Computed values

We ran PBEsol on Mg3HgTe2Se2 (space group Cmm2) and found that its average volume per atom is 30.1 Å^3/atom.
When MgZn5GeO8 (space group Immm) is calculated with rigid-ion Morse (force field), the average volume per atom is 9.8 Å^3/atom.